DFT results

| Crystal | Space group | System | Theory | Result |
|---|---|---|---|---|
| Sn6SiC | #156 | +1.5% (0001) biaxial strain, out-of-plane dimension fixed | PBEsol | lowest zone-center optical phonon frequency (negative if imaginary) 25.45 cm^-1 |
| Ca3SeC3 | #187 | +2% equibiaxial strain in (0001) | r2SCAN | cell volume per atom 19.8 Å3/atom |